DFT results

| formula | space group | system | theory | remark | result |
|---|---|---|---|---|---|
| [TiO(H2O)5]^2+ + C4H6O6 <=> [TiO(C4H6O6)(H2O)4]^2+ + H2O (aqueous) | - | ligand, in any protonation state: L-tartrate | ωB97M-V/SMD//B3LYP-D4 with no outer waters | not checked against measurements, and ωB97M-V/SMD's mean absolute error on binding constants is 8.1 log units | log K at 25 °C -3.0; ΔG° of reaction at 25 °C 17.0 kJ mol⁻¹ |
| diamond cubic Si | Fd-3m, no. 227 | substitutional tellurium, in its lowest form at each charge | DFT-HSE06 | - | formation energy change ΔE_form of the defect in charge state 0 for a -1.5% hydrostatic change in cell volume 96 meV; formation energy change ΔE_form of the defect in charge state 0 for a +1.5% hydrostatic change in cell volume -96 meV; change in defect formation energy at -2% biaxial strain in the (001) plane for charge state 0 95 meV; formation energy change ΔE_form of the defect in charge state 0 (uniaxial stress ∥ [110], -1% strain) 22 meV; formation energy change ΔE_form of the defect in charge state 0 (uniaxial stress ∥ [110], +1% strain) -63 meV |
| free-standing TiO2(101) thin film (rutile, P42/mnm, 4 cation layers) | - | bare | r2SCAN+rVV10 | not checked against measurements | surface energy γ (mean of both faces) 1.4 J m-2; magnitude of the vacuum-level offset between the two faces 0.00 eV |
| a-InGaZnO4 | - | Ga atom (with a share of the trapped electrons; neighbours O at 1.85, 1.90 and 1.93 Å; nearest metal In at 2.91 Å; 3.12 Å from the defect) at an O vacancy holding one H (charge -1; as H on metal; the missing O was bonded to 2 In and 1 Ga; nearest metals In at 1.9 Å, In at 2.5 Å, Ga at 3.1 Å, Ga at 3.7 Å and Ga at 3.8 Å) | HSE06 ΔSCF on r2SCAN geometries | not checked against measurements; a learned potential made the glass; it may ionize in a larger cell; metals trap two of the electrons, and in HSE06 such forms are almost never as stable as charge +1; without the cell's charged background, about 0.2 eV higher per unit of positive charge | Ga 2p core-level binding energy shift relative to the Ga average in the defect-free film -1.24 eV |